amorphous InGaZnO4 of low density (5.24 g/cm³), In atom (bonded to 5 O; 3.73 Å from the defect) at an O vacancy (charge 0; the missing O was bonded to 2 In and 1 Ga; nearest metals In at 1.7 Å, In at 1.8 Å, Ga at 2.2 Å, Ga at 2.9 Å and In at 3.4 Å); DFT (r2SCAN) (remark: such values missed their lab check, which had only other elements; a learned potential made the glass); indium-115 quadrupolar coupling C_Q: -224 MHz; asymmetry η<sub>Q</sub> of the quadrupole coupling tensor: 0.69